Relaxed structures from a DFT study of interstitial H near the interface of HfO2/SiO2 on Si(110)

They can include metastable forms and reference structures, such as a clean host or a free molecule. Learned potentials proposed many of the starting structures, and made any amorphous part.

A periodic cell (H5Hf34O130Si122, charge -1), relaxed in r2SCAN:
291
Lattice="10.8885 0 0 0 11.549 0 -0.6497 0.8591 35.8661" pbc="T T T"
Si 2.429 5.879 0.161
Si 6.783 3.991 0.335
Si 8.043 6.03 0.269
Si 1.204 7.936 0.31
Si 6.741 8.012 0.255
Si 2.566 9.893 0.252
Si 7.939 10.069 0.348
Si 6.531 0.407 0.532
Si 8.132 2.084 0.514
Si 2.615 2.166 0.471
Si 1.133 3.97 0.532
Si 1.258 0.26 0.562
Si 3.957 6.004 2.069
Si 5.334 7.952 2.176
Si 3.913 9.844 2.226
Si 5.386 4.11 2.264
Si 9.361 6.019 2.264
Si 10.753 7.954 2.279
Si 9.361 9.894 2.276
Si 5.215 0.246 2.41
Si 9.462 2.139 2.417
Si 3.965 2.22 2.372
Si 10.722 4.096 2.438
Si 10.797 0.212 2.46
Si 2.626 6.036 4.104
Si 6.691 4.119 4.222
Si 8.038 6.046 4.204
Si 1.224 7.942 4.207
Si 6.646 7.944 4.155
Si 2.601 9.847 4.21
Si 8.028 9.857 4.221
Si 1.278 0.238 4.322
Si 6.67 0.231 4.258
Si 2.578 2.207 4.266
Si 8.016 2.164 4.264
Si 1.239 4.139 4.296
Si 5.32 4.116 6.134
Si 3.95 6.037 6.086
Si 9.397 6.051 6.13
Si 5.316 7.956 6.094
Si 3.964 9.874 6.149
Si 5.318 0.253 6.176
Si 10.763 0.256 6.194
Si 3.967 2.187 6.157
Si 9.397 2.185 6.189
Si 10.755 4.123 6.208
Si -0.107 7.956 6.153
Si 9.404 9.874 6.15
Si 2.602 6.021 8.048
Si 8.025 6.059 8.03
Si 6.662 7.984 8.015
Si 1.242 0.255 8.097
Si 6.677 0.266 8.101
Si 2.61 2.182 8.077
Si 8.05 2.195 8.133
Si 1.24 4.101 8.126
Si 6.69 4.119 8.051
Si 1.262 7.97 8.077
Si 2.614 9.897 8.1
Si 8.042 9.891 8.081
Si 9.457 6.044 9.885
Si 5.261 7.984 9.904
Si -0.138 0.269 9.991
Si 5.336 0.272 10.042
Si 3.98 2.207 9.99
Si 5.361 4.105 9.986
Si 3.985 6.025 9.97
Si -0.118 7.979 9.981
Si 9.392 9.89 10.025
Si 9.421 2.187 10.074
Si -0.108 4.127 10.063
Si 3.909 9.927 10.097
Si 8.097 6.017 11.748
Si 6.695 7.883 11.719
Si 2.481 2.309 11.796
Si 6.895 4.034 11.788
Si 1.125 0.399 11.939
Si 2.635 6.08 11.899
Si 1.246 7.955 11.9
Si 7.982 9.826 11.937
Si 6.732 0.306 11.952
Si 1.193 4.245 12.043
Si 8.227 2.138 12.117
Si 2.462 9.965 12.053
Si 3.895 2.379 13.601
Si 5.447 4.118 13.552
Si 5.367 7.946 13.607
Si 5.124 0.415 13.658
Si 9.338 5.843 13.701
Si -0.085 1.375 13.759
Si 4.079 5.99 13.76
Si -0.111 7.683 13.78
Si 9.348 9.523 13.849
Si 4.104 9.879 13.752
H 10.029 10.85 13.889
Si 10.631 3.9 13.968
Si 8.805 2.125 14.529
H 8.376 5.948 14.84
O 1.086 1.094 14.947
O 6.343 8.127 14.916
H 5.661 0.626 15.002
O 3.343 2.832 15.127
O 5.679 4.025 15.239
O 0.767 7.636 15.219
O 3.527 5.516 15.283
O 8.64 9.288 15.327
O 3.889 9.55 15.374
O 7.851 1.147 15.474
O 0.379 4.297 15.504
O 0.655 10.168 15.74
Si 4.139 4.082 15.849
Si 7.165 9.038 15.943
O 6.563 10.516 16.233
Si 1.238 11.621 16.158
Si 0.885 8.709 16.408
O 2.756 11.422 16.695
Si 7.313 11.867 16.732
Si 3.409 9.941 16.846
Si -0.01 4.422 17.046
O 2.301 8.785 17.196
O 7.128 8.262 17.343
O 4.05 3.938 17.449
O 9.528 5.295 17.364
O 0.413 0.519 17.471
O 6.267 1.178 17.646
O -0.216 8.448 17.564
O -0.316 2.985 17.733
O 8.548 11.463 17.711
O 1.172 5.138 17.92
O 4.433 9.944 18.108
Si 0.443 1.782 18.456
O 7.107 5.776 18.645
Si 8.706 5.684 18.677
O 1.91 2.189 19.037
O 9.027 7.275 19.103
Si 10.46 8.089 19.105
Si 6.409 1.696 19.17
Hf 6.858 7.845 19.196
O 7.238 3.056 19.302
Hf 3.602 3.683 19.343
Si 1.278 5.583 19.496
Hf 9.086 11.133 19.541
Si 4.183 9.459 19.646
O 0.66 7.072 19.71
O 4.77 7.89 19.654
O -0.275 1.157 19.81
O 4.92 2.008 19.819
O 2.853 5.593 19.833
O 7.657 9.558 19.897
O 10.323 9.439 20
O 7.2 0.563 20.07
O 8.998 4.895 20.068
O 2.683 9.756 20.137
O 0.569 4.463 20.414
O 5.006 4.72 20.467
Hf 6.992 4.481 20.668
O 5.153 10.102 20.774
O 6.676 6.636 21
Hf 1.585 1.444 21.106
O 2.946 2.954 21.164
Hf 4.457 6.582 21.377
Hf 6.858 10.68 21.632
O 8.976 11.215 21.584
O 3.149 12.007 21.829
Hf 10.097 4.62 21.898
Hf 4.555 2.083 21.99
O 6.367 3.024 22.048
O 9.53 7.353 22.049
O 3.07 7.918 22.012
O 0.702 11.172 21.997
Hf 2.466 9.96 22.135
Hf 9.954 9.359 22.224
O 8.073 4.956 22.506
O 7.791 9.117 22.609
O 5.637 11.984 22.632
O 9.428 2.818 22.651
O 3.394 5.533 22.787
Hf 7.72 7.043 22.799
O 0.986 2.157 22.851
O 0.92 8.729 22.93
O 0.513 5.504 22.987
O 5.593 7.366 23.077
Hf 10.12 0.831 23.226
Hf 1.775 6.937 23.445
O 3.732 2.874 23.744
Hf 7.572 2.879 23.722
O 3.773 9.98 23.756
O 8.231 0.944 23.926
O 9.782 10.437 23.895
O 5.976 4.672 24.433
Hf 4.008 4.808 24.53
Hf 4.878 8.455 24.595
O 6.288 10.102 24.595
Hf 4.957 11.646 24.567
Hf 1.892 2.275 24.749
O 8.347 6.689 24.742
O 6.029 1.858 24.779
O 3.331 7.087 24.826
O 0.179 1.103 25.011
O 3.119 0.744 25.258
O 2.065 4.261 25.276
O 0.681 6.787 25.358
Hf 8.278 10.523 25.395
O 7.952 3.493 25.626
Hf 7.154 5.419 26.002
O 5.869 7.059 25.985
O 9.716 9.2 26.02
Hf 9.794 7.32 26.116
O 8.866 12.002 26.5
O 3.889 5.393 26.647
O 4.513 9.214 26.583
O 5.272 11.79 26.628
Hf 6.442 2.319 26.72
Hf 1.743 5.658 26.803
O 1.589 2.029 26.887
O 7.362 9.796 27.049
Hf -0.113 12.046 27.049
O 4.395 2.546 27.173
O 8.575 6.123 27.328
Hf 3.252 0.777 27.404
O 6.229 4.253 27.39
Hf 4.463 7.316 27.446
O 1.74 10.816 27.372
O 0.137 4.644 27.564
O 2.451 7.531 27.602
Hf 5.727 10.181 27.904
O -0.117 7.387 27.982
Hf 1.121 9.023 28.257
Hf 4.396 4.159 28.41
O 6.804 1.648 28.516
O -0.435 1.736 28.489
O 2.456 4.536 28.474
O -0.501 10.434 28.47
Hf 1.032 3.024 28.705
O 5.359 8.479 28.928
Hf 9.772 5.66 28.974
O 4.908 6.037 29.018
O 4.298 11.418 29.007
O 2.634 1.814 29.257
O 8.028 11.285 29.625
O 8.254 4.609 29.723
Si 9.489 10.62 29.816
Si 7.306 1.151 29.955
O 0.197 4.337 30.127
O 1.735 8.966 30.07
O 4.686 3.276 30.305
O 9.165 9.146 30.29
Hf 4.109 1.123 30.581
O 8.344 2.177 30.622
O 9.746 6.73 30.644
Hf 5.357 7.198 30.627
O 6.034 0.895 30.913
O -0.503 11.453 30.867
Si 8.175 3.728 31.068
O 7.221 7.503 31.058
Si 8.781 7.886 31.2
O 3.995 8.39 31.358
Si 2.401 8.474 31.482
O 0.432 2.294 31.601
Si 0.059 3.882 31.696
Si 5.192 4.029 31.706
O 4.82 5.575 31.698
O 6.79 3.888 31.875
O 1.807 7.018 31.872
Si -0.227 0.882 32.107
O 9.396 4.065 32.105
O 3.289 11.752 32.102
O 1.11 4.644 32.656
O 9.018 8.358 32.73
O 2.002 9.485 32.668
O 4.431 3.088 32.809
O 9.293 1.131 32.923
Si 2.279 11.01 33.128
O 0.855 11.762 33.084
Si 1.299 6.19 33.157
O -0.169 6.633 33.631
Si 9.607 7.703 34.066
Si 4.375 3.07 34.443
O 2.288 6.422 34.441
Si 8.994 1.186 34.505
O 2.759 10.956 34.685
O 8.169 2.526 34.911
O 2.83 3.091 34.918
O 5.143 4.426 34.925
O 8.444 6.917 34.864
H 5.195 8.855 34.924
O 8.223 11.362 34.908
O 5.058 1.707 35.005
O -0.594 8.856 34.97
O -0.467 1.307 35.214
H -0.454 4.651 35.252

A periodic cell (H5Hf34O130Si122, net moment 1 μB), relaxed in r2SCAN:
291
Lattice="10.8885 0 0 0 11.549 0 -0.6497 0.8591 35.8661" pbc="T T T"
Si 2.404 5.861 0.15
Si 8.018 6.002 0.249
Si 6.711 7.979 0.236
Si 2.544 9.871 0.236
Si 6.757 3.965 0.315
Si 1.181 7.916 0.304
Si 7.905 10.038 0.319
Si 2.583 2.141 0.448
Si 1.228 0.234 0.536
Si 6.499 0.379 0.501
Si 8.101 2.054 0.479
Si 1.108 3.95 0.511
Si 3.929 5.973 2.059
Si 5.356 4.079 2.246
Si 9.334 5.986 2.247
Si 5.308 7.918 2.162
Si 3.888 9.81 2.207
Si 9.33 9.858 2.249
Si 10.723 7.921 2.266
Si 5.184 0.214 2.381
Si 10.766 0.177 2.429
Si 9.44 2.106 2.374
Si 3.935 2.189 2.352
Si 10.696 4.065 2.418
Si 2.594 5.999 4.091
Si 6.621 7.904 4.142
Si 6.644 0.196 4.221
Si 7.988 2.131 4.211
Si 2.547 2.169 4.246
Si 6.664 4.084 4.2
Si 8.013 6.008 4.189
Si 1.19 7.902 4.191
Si 2.569 9.803 4.181
Si 7.999 9.818 4.194
Si 1.251 0.196 4.283
Si 1.211 4.101 4.279
Si 5.279 0.209 6.126
Si 10.73 0.207 6.143
Si 9.378 2.145 6.119
Si 3.938 2.151 6.138
Si 5.287 4.08 6.109
Si 3.918 5.995 6.072
Si 9.366 6.004 6.121
Si 5.286 7.906 6.08
Si 10.752 7.908 6.141
Si 3.936 9.825 6.111
Si 9.367 9.824 6.128
Si 10.732 4.084 6.195
Si 1.234 0.213 8.019
Si 6.633 0.213 8.041
Si 7.987 2.143 8.017
Si 6.641 4.073 8.035
Si 7.998 6.003 8.03
Si 6.616 7.909 8.016
Si 2.586 2.148 8.064
Si 1.222 4.07 8.118
Si 2.595 5.982 8.053
Si 1.245 7.922 8.056
Si 2.598 9.846 8.061
Si 7.986 9.824 8.052
Si 9.39 2.145 9.895
Si 9.428 6.018 9.894
Si 5.256 7.911 9.943
Si 10.698 11.753 9.859
Si 3.906 2.155 10.019
Si 5.328 4.043 9.994
Si -0.153 4.085 10.044
Si 3.933 5.951 10.023
Si -0.118 7.938 9.967
Si 9.364 9.831 9.966
Si 3.926 9.861 10.036
Si 5.305 11.783 9.982
Si 6.877 4.068 11.801
Si 8.101 6.04 11.788
Si 6.706 7.913 11.775
Si 1.108 11.764 11.762
Si 2.377 2.188 11.851
Si 1.261 7.891 11.884
Si 8.061 9.841 11.943
Si 6.739 11.812 11.853
Si 8.215 2.159 11.974
Si 2.556 5.953 11.976
Si 2.529 9.88 11.98
Si 1.029 4.083 12.122
H 9.689 2.771 12.348
Si 5.394 4.111 13.533
Si 5.207 0.471 13.6
Si 3.852 2.353 13.594
Si 5.381 8.006 13.677
Si 4.133 9.955 13.749
Si -0.169 11.751 13.706
Si 4.071 6.008 13.797
Si 9.291 5.998 13.792
Si -0.06 7.782 13.797
Si 9.503 9.695 13.863
Si 10.426 3.968 14.147
Si 9.137 1.913 14.217
O 1.186 0.383 14.69
H 5.909 0.752 14.856
H 8.3 6.213 14.885
O 6.356 8.294 14.969
O 3.304 2.781 15.127
O 5.645 3.963 15.206
O 0.851 7.763 15.203
O 3.511 5.476 15.291
O 8.739 9.342 15.292
O 3.898 9.766 15.382
O 8.243 1.433 15.531
O 0.244 4.235 15.653
Si 4.115 4.034 15.848
Si 7.261 9.201 15.944
O 6.79 10.749 16.126
Si 1.224 11.537 16.247
O 0.439 10.127 16.336
Si 0.944 8.608 16.571
Si 7.565 0.515 16.697
Si 3.454 9.944 16.904
O 2.673 11.369 16.933
O 0.436 1.093 17.064
Si -0.131 4.501 17.192
O 2.444 8.69 17.177
O 4.049 3.918 17.439
O 9.406 5.393 17.354
O 7.19 8.469 17.367
O 6.483 1.349 17.589
O -0.021 8.032 17.706
O 8.736 11.552 17.694
O 10.408 3.168 18.034
O 1.061 5.248 18.005
O 4.525 9.958 18.121
Si 0.45 1.923 18.425
Si 8.646 5.755 18.712
O 7.053 5.872 18.653
O 1.92 2.3 19.012
Si 6.497 1.776 19.159
O 8.988 7.329 19.168
Hf 6.85 7.927 19.2
Si 10.488 7.999 19.255
O 7.299 3.142 19.356
Hf 3.645 3.71 19.356
Si 1.246 5.533 19.613
Hf 9.119 11.115 19.55
O -0.143 1.032 19.682
O 4.771 7.913 19.665
Si 4.222 9.491 19.669
O 4.987 2.047 19.784
O 2.833 5.572 19.849
O 7.703 9.602 19.934
O 7.25 0.6 20.033
O 0.584 6.971 20.013
O 10.38 9.434 19.999
O 8.998 4.978 20.092
O 2.72 9.802 20.129
O 0.575 4.351 20.484
O 5.02 4.777 20.496
Hf 6.996 4.545 20.727
O 5.211 10.119 20.783
O 6.698 6.715 21.022
Hf 1.601 1.473 21.085
O 2.984 2.965 21.148
Hf 4.482 6.636 21.419
O 9.025 11.273 21.581
Hf 6.898 10.748 21.654
O 3.166 12.034 21.8
Hf 10.093 4.652 21.931
Hf 4.577 2.109 21.996
O 3.081 7.962 22.017
O 0.717 11.202 22.002
O 6.379 3.061 22.069
O 9.54 7.433 22.103
Hf 2.481 9.999 22.142
Hf 9.988 9.421 22.266
O 8.07 5.014 22.534
O 5.642 12.013 22.642
O 9.436 2.866 22.69
O 7.803 9.2 22.655
O 1.006 2.172 22.838
O 3.4 5.571 22.798
Hf 7.73 7.111 22.826
O 0.518 5.54 22.999
O 0.945 8.778 22.958
O 5.598 7.403 23.105
Hf 10.134 0.877 23.242
Hf 1.779 6.974 23.457
O 3.746 2.895 23.738
Hf 7.572 2.906 23.754
O 3.772 10.019 23.764
O 8.221 0.965 23.896
O 9.813 10.495 23.924
O 5.975 4.685 24.453
Hf 4.009 4.837 24.542
Hf 4.871 8.494 24.623
O 6.274 10.132 24.625
Hf 4.95 11.681 24.586
O 6.039 1.876 24.802
Hf 1.896 2.305 24.752
O 8.337 6.703 24.759
O 3.329 7.119 24.837
O 0.175 1.165 25.022
O 3.111 0.772 25.263
O 2.072 4.286 25.278
O 0.684 6.812 25.363
Hf 8.266 10.542 25.404
O 7.953 3.515 25.652
Hf 7.145 5.442 26.023
O 5.865 7.087 26.001
O 9.68 9.198 26.005
Hf 9.791 7.325 26.126
O 8.867 12.03 26.487
O 4.505 9.24 26.603
O 5.25 11.811 26.643
Hf 6.44 2.34 26.745
O 3.889 5.418 26.655
Hf 1.742 5.684 26.812
O 1.591 2.057 26.893
O 7.358 9.848 27.074
Hf -0.117 12.077 27.053
O 4.393 2.571 27.182
O 8.568 6.14 27.345
Hf 3.244 0.801 27.417
O 6.229 4.27 27.415
O 1.733 10.842 27.377
Hf 4.46 7.342 27.464
O 0.133 4.67 27.568
O 2.447 7.554 27.608
Hf 5.718 10.212 27.928
O -0.121 7.408 27.989
Hf 1.117 9.044 28.261
Hf 4.388 4.182 28.419
O 6.799 1.628 28.524
O -0.44 1.759 28.494
O 2.449 4.566 28.483
O -0.513 10.452 28.457
Hf 1.03 3.048 28.706
O 5.354 8.504 28.944
Hf 9.767 5.674 28.985
O 4.901 6.06 29.031
O 4.285 11.442 29.023
O 2.629 1.843 29.269
O 8.246 4.628 29.738
O 8.028 11.289 29.662
Si 9.495 10.629 29.816
Si 7.301 1.156 29.973
O 0.186 4.342 30.135
O 1.734 8.981 30.072
O 4.693 3.296 30.303
O 9.191 9.151 30.291
Hf 4.102 1.146 30.596
O 8.336 2.193 30.625
Hf 5.354 7.215 30.638
O 9.749 6.735 30.659
O 6.026 0.911 30.928
O -0.475 11.457 30.854
O 7.223 7.522 31.048
Si 8.168 3.741 31.079
Si 8.783 7.897 31.198
O 3.99 8.402 31.373
Si 2.394 8.482 31.483
O 0.425 2.299 31.617
Si 0.05 3.885 31.702
Si 5.189 4.042 31.707
O 4.82 5.589 31.711
O 6.785 3.896 31.893
O 1.801 7.023 31.869
Si -0.226 0.88 32.104
O 9.389 4.07 32.118
O 3.28 11.759 32.109
O 1.105 4.647 32.66
O 9.004 8.364 32.733
O 1.983 9.488 32.67
O 4.41 3.084 32.789
O 9.275 1.101 32.901
Si 1.292 6.194 33.15
Si 2.27 11.011 33.127
O 0.847 11.768 33.099
O -0.174 6.638 33.636
Si 9.588 7.695 34.061
Si 4.346 3.051 34.421
O 2.281 6.417 34.44
Si 8.96 1.157 34.476
O 2.752 10.943 34.686
O 8.127 2.496 34.875
O 2.802 3.066 34.9
O 5.108 4.406 34.916
O 8.427 6.895 34.853
H 5.153 8.814 34.915
O 8.19 11.332 34.883
O 5.028 1.686 34.98
O -0.629 8.846 34.982
O -0.512 1.287 35.206
H -0.489 4.634 35.24

A periodic cell (H5Hf34O130Si122, charge -1), relaxed in r2SCAN:
291
Lattice="10.8885 0 0 0 11.549 0 -0.6497 0.8591 35.8661" pbc="T T T"
Si 2.41 5.85 0.164
Si 2.551 9.863 0.246
Si 6.765 3.956 0.335
Si 8.028 5.993 0.267
Si 1.187 7.906 0.313
Si 6.721 7.97 0.252
Si 7.918 10.031 0.336
Si 1.236 0.226 0.549
Si 6.508 0.37 0.516
Si 8.109 2.046 0.51
Si 2.596 2.131 0.462
Si 1.116 3.937 0.527
Si 3.936 5.96 2.073
Si 5.316 7.905 2.176
Si 3.896 9.798 2.217
Si 5.365 4.065 2.263
Si 9.345 5.973 2.264
Si 10.734 7.91 2.279
Si 9.338 9.847 2.268
Si 5.194 0.202 2.395
Si 10.774 0.167 2.441
Si 9.442 2.095 2.411
Si 3.943 2.176 2.366
Si 10.706 4.05 2.437
Si 2.603 5.982 4.11
Si 6.649 0.181 4.244
Si 6.671 4.068 4.22
Si 8.02 5.992 4.205
Si 1.201 7.889 4.207
Si 6.627 7.889 4.156
Si 2.581 9.792 4.196
Si 8.005 9.804 4.214
Si 1.257 0.182 4.296
Si 7.996 2.114 4.258
Si 2.558 2.153 4.263
Si 1.219 4.083 4.3
Si 5.303 4.058 6.135
Si 3.928 5.975 6.092
Si 9.377 5.984 6.134
Si 5.296 7.888 6.096
Si 3.947 9.81 6.129
Si 5.296 0.195 6.158
Si 10.737 0.189 6.158
Si 3.947 2.132 6.157
Si 9.378 2.123 6.181
Si 10.736 4.06 6.216
Si 10.754 7.893 6.15
Si 9.37 9.809 6.151
Si 8.013 5.983 8.043
Si 6.633 7.885 8.026
Si 1.229 11.74 8.038
Si 6.652 0.201 8.082
Si 2.585 2.125 8.075
Si 8.026 2.126 8.124
Si 1.218 4.044 8.141
Si 6.662 4.05 8.062
Si 2.583 5.961 8.059
Si 1.24 7.902 8.066
Si 2.596 9.823 8.069
Si 8 9.806 8.086
Si 9.428 5.993 9.918
Si 5.265 7.869 9.943
Si -0.151 11.722 9.908
Si 3.918 2.145 10.018
Si 9.423 2.11 10.046
Si 5.32 4.037 9.996
Si 3.921 5.928 10.019
Si -0.128 7.918 9.978
Si 3.941 9.812 10.025
Si 9.369 9.82 10.011
Si 5.286 11.751 10
Si -0.153 4.065 10.076
Si 2.4 2.172 11.845
Si 6.861 4.016 11.798
Si 8.082 5.999 11.8
Si 6.723 7.893 11.759
Si 1.208 11.726 11.765
Si 1.263 7.872 11.884
Si 6.682 11.773 11.884
Si 8.127 2.053 12.015
Si 2.552 5.938 11.982
Si 2.569 9.837 11.966
Si 8.063 9.841 11.986
Si 1.039 4.063 12.134
H 9.464 11.655 12.292
Si 5.383 4.106 13.533
Si 10.613 11.706 13.543
Si 5.153 0.445 13.631
Si 3.84 2.352 13.609
Si 5.404 7.997 13.655
Si 4.077 6.012 13.796
Si 9.299 5.996 13.794
Si -0.06 7.774 13.793
Si 4.128 9.915 13.757
Si 9.488 9.657 13.886
Si 9.211 1.922 14.144
Si 10.448 3.995 14.168
O 1.142 11.883 14.602
H 5.868 0.733 14.878
H 8.31 6.217 14.89
O 6.382 8.3 14.948
O 3.284 2.799 15.139
O 5.638 3.969 15.215
O 0.857 7.774 15.204
O 3.508 5.497 15.299
O 8.788 9.255 15.352
O 3.887 9.661 15.385
O 8.226 1.53 15.451
O 0.289 4.26 15.669
Si 4.107 4.051 15.84
Si 7.281 9.203 15.927
O 6.869 10.772 16.08
Si 1.205 11.546 16.15
O 0.408 10.147 16.365
Si 7.598 0.581 16.618
Si 0.914 8.628 16.564
O 2.665 11.37 16.844
Si 3.419 9.937 16.882
O 0.473 1.128 17.005
Si -0.105 4.512 17.199
O 2.4 8.706 17.214
O 4.045 3.942 17.44
O 9.428 5.4 17.368
O 7.135 8.494 17.365
O 6.494 1.379 17.535
O -0.056 8.024 17.689
O 8.759 11.646 17.656
O 10.433 3.178 18.043
O 1.086 5.256 18.022
O 4.491 9.976 18.106
Si 0.472 1.915 18.381
O 7.053 5.876 18.648
Si 8.646 5.76 18.71
O 1.932 2.3 19.004
Si 6.493 1.791 19.105
O 8.974 7.337 19.174
Hf 6.841 7.936 19.182
Si 10.475 8.011 19.237
O 7.291 3.156 19.336
Hf 3.631 3.715 19.336
Hf 9.114 11.142 19.497
O -0.119 1.018 19.642
Si 1.252 5.561 19.623
Si 4.204 9.499 19.644
O 4.757 7.92 19.656
O 4.984 2.056 19.751
O 2.84 5.6 19.876
O 7.701 9.622 19.895
O 7.244 0.615 19.986
O 0.576 6.995 20.009
O 10.367 9.448 19.98
O 8.993 4.985 20.095
O 2.707 9.8 20.13
O 0.582 4.378 20.496
O 5.011 4.766 20.494
Hf 6.988 4.548 20.715
O 5.203 10.132 20.749
O 6.675 6.71 21.017
Hf 1.598 1.472 21.062
O 2.978 2.964 21.141
Hf 4.46 6.63 21.388
O 9.021 11.294 21.544
Hf 6.895 10.759 21.599
O 3.163 12.033 21.782
Hf 10.085 4.666 21.926
Hf 4.577 2.106 21.965
O 3.069 7.962 22.018
O 0.71 11.205 21.992
O 6.379 3.057 22.056
O 9.524 7.438 22.09
Hf 2.47 9.999 22.132
Hf 9.972 9.427 22.228
O 8.06 5.02 22.534
O 7.78 9.207 22.606
O 5.645 12.012 22.625
O 9.434 2.873 22.678
O 1.002 2.167 22.824
O 3.387 5.574 22.795
Hf 7.71 7.12 22.81
O 0.927 8.781 22.944
O 0.503 5.553 23.006
O 5.584 7.405 23.1
Hf 10.127 0.877 23.22
Hf 1.771 6.984 23.45
O 3.745 2.889 23.722
Hf 7.57 2.914 23.74
O 3.77 10.024 23.752
O 8.224 0.978 23.896
O 9.783 10.491 23.894
O 5.969 4.688 24.442
Hf 4.002 4.828 24.524
Hf 4.861 8.495 24.61
O 6.271 10.131 24.624
Hf 4.957 11.683 24.567
Hf 1.893 2.295 24.733
O 6.038 1.882 24.791
O 8.324 6.733 24.753
O 3.314 7.127 24.838
O 0.175 1.145 25.006
O 3.115 0.77 25.253
O 2.065 4.277 25.265
O 0.671 6.815 25.366
Hf 8.265 10.549 25.393
O 7.949 3.524 25.642
Hf 7.14 5.451 26.008
O 5.854 7.088 25.995
O 9.701 9.226 26.003
Hf 9.782 7.346 26.12
O 8.859 12.034 26.484
O 3.881 5.414 26.643
O 4.494 9.24 26.598
O 5.256 11.811 26.632
Hf 6.439 2.347 26.733
Hf 1.738 5.677 26.795
O 1.586 2.051 26.881
Hf -0.119 12.069 27.042
O 7.359 9.833 27.06
O 4.39 2.569 27.175
O 8.565 6.144 27.332
Hf 3.244 0.798 27.404
O 6.221 4.278 27.4
O 1.728 10.84 27.371
Hf 4.449 7.34 27.453
O 0.13 4.67 27.56
O 2.434 7.546 27.605
Hf 5.718 10.205 27.912
O -0.141 7.42 27.988
Hf 1.109 9.042 28.258
Hf 4.385 4.18 28.412
O 6.797 1.653 28.519
O -0.443 1.756 28.482
O 2.446 4.558 28.47
O 10.372 10.451 28.461
Hf 1.026 3.044 28.696
O 5.351 8.5 28.933
Hf 9.762 5.677 28.974
O 4.89 6.058 29.022
O 4.286 11.439 29.011
O 2.624 1.836 29.258
O 8.018 11.295 29.638
O 8.245 4.624 29.725
Si 9.482 10.631 29.814
Si 7.296 1.162 29.962
O 0.184 4.342 30.124
O 1.723 8.973 30.069
O 4.679 3.293 30.302
O 9.165 9.159 30.298
Hf 4.096 1.141 30.587
O 8.335 2.191 30.622
O 9.74 6.74 30.647
Hf 5.347 7.212 30.631
O 6.022 0.912 30.916
O -0.499 11.462 30.856
O 7.214 7.515 31.05
Si 8.165 3.741 31.069
Si 8.774 7.895 31.201
O 3.982 8.399 31.361
Si 2.387 8.478 31.481
O 0.416 2.299 31.606
Si 0.048 3.887 31.694
Si 5.182 4.039 31.707
O 4.812 5.586 31.703
O 6.781 3.899 31.877
O 1.798 7.02 31.873
Si -0.238 0.884 32.106
O 9.386 4.076 32.106
O 3.278 11.755 32.102
O 1.106 4.642 32.65
O 9.001 8.352 32.737
O 1.982 9.488 32.664
O 4.418 3.083 32.798
O 9.273 1.11 32.913
Si 2.268 11.011 33.127
O 0.846 11.767 33.083
Si 1.29 6.187 33.155
O -0.181 6.623 33.627
Si 9.589 7.684 34.067
Si 4.359 3.046 34.434
O 2.276 6.408 34.443
Si 8.972 1.155 34.495
O 2.747 10.942 34.683
O 8.147 2.493 34.906
O 2.814 3.058 34.909
O 5.124 4.399 34.924
O 8.428 6.887 34.859
H 5.171 8.804 34.924
O 8.203 11.328 34.897
O 5.045 1.679 34.986
O -0.616 8.833 34.979
O -0.487 1.275 35.201
H -0.476 4.622 35.25
